β-Si3N4(0001) with 6.0 NH2 and 6.0 NH per nm², reaction N-Zr(C5H5)(NMe2)2* + N2H4 → N-Zr(C5H5)(NMe2)(NHNH2)* + HNMe2 (co-reactant's ligand exchange; following N-H* + ZrCp(NMe2)3 → N-Zr(C5H5)(NMe2)2* + HNMe2; the grafted Zr is bonded to one NH of the surface), 1.50 nm² cell by HSE06-D3(BJ)//r²SCAN+rVV10 -> lowest unoccupied energy level of the product slab with respect to vacuum, without any gaseous by-product -0.74 eV
Al(acac)(CH3) → Al(CH3) + acac, all adsorbed on Pt(111), acac: acetylacetonate by rev-vdW-DF2 (remark: this method missed its lab check; DFT didn't follow the whole path) -> activation energy from the adsorbed reactant 1.47 eV